First-principles data

1. tetragonal Hf2ZrPt (space group P4/mmm): rSCAN average DOS within approximately ±0.2 eV of the Fermi level 0.806 states/eV per atom, Fermi-surface average of vF 3.602 10⁵ m/s
2. Nb2Ni2SiGe (space group Imma): HSE06 (remark: doubtful: the k-mesh, or the interpolation on it, may be too coarse) average DOS within approximately ±0.4 eV of the Fermi level 0.548 states/eV per atom